{"formula": "wurtzite ZnO", "sg": "P63mc", "case": "Au on Zn's site, charge +2, spin 1/2, about Cs symmetry", "xc": "PBEsol on HSE06 geometries", "net spin on all the Au atoms [electrons]": 0.15, "net spin on all the O atoms [electrons]": 0.72, "net spin on all the Zn atoms [electrons]": 0.13}
{"formula": "β-Si₃N₄", "case": "Au dopant on a Si site, q = +1, S = 1, approximate C1 symmetry", "xc": "DD-PBE0 on HSE06 geometries", "net spin on all the Au atoms [electrons]": 0.33, "net spin on all the N atoms [electrons]": 1.63, "net spin on all the Si atoms [electrons]": 0.04}
{"formula": "alpha-quartz SiO₂", "case": "Au dopant on a Si site, -2 charge state, S = 1/2, symmetry close to C1", "xc": "PBEsol on HSE06 geometries", "net spin on all the Au atoms [electrons]": 0.53, "net spin on all the O atoms [electrons]": 0.45, "net spin on all the Si atoms [electrons]": 0.02}
{"formula": "diamond cubic Si", "sg": "Fd3̄m, #227", "case": "Au-F pair (Au_{Si}–Fᵢ), charge state +1, total spin 1/2, point group approx. Cs", "xc": "DD-PBE0 on HSE06 geometries", "net spin on all the Au atoms [electrons]": 0.11, "net spin on all the F atoms [electrons]": 0.01, "net spin on all the Si atoms [electrons]": 0.87}